Computed values

* low-density amorphous InGaZnO$_{4}$ (4.75 g/cm³), Zn atom (bonded to 4 O; 3.01 Å from the defect) at interstitial H (charge -1; as H on metal; nearest metals Zn at 1.6 Å, In at 2.5 Å, Zn at 2.7 Å, Zn at 3.0 Å and In at 3.1 Å): DFT (r2SCAN) (remark: such values missed their lab check; a learned potential made the glass; usually not the lowest form at this charge; includes a lasting rearrangement of the glass) ⁶⁷Zn quadrupole coupling constant (C_Q) 17.8 MHz, quadrupolar asymmetry parameter η$_{Q}$ 0.35